With B3LYP-D4/C-PCM with no outer waters, we obtain for [MoOF(OH)3]⁻(aq) (distorted square pyramidal, doublet) a r(Mo–F) of 1.977 Å, a Mo–oxo bond length of 1.699 Å and a Mo–OH bond length of 1.964 Å.

Calculations on [MoO3F2(H2O)]2− in water (six-coordinate, distorted octahedral, singlet spin state) with B3LYP-D4/C-PCM with no outer waters yield a r(Mo–F) of 2.068 Å, a shortest bond length from Mo to oxo of 1.743 Å, a longest bond length from Mo to oxo of 1.756 Å and a distance between molybdenum and the coordinated water oxygen of 2.530 Å.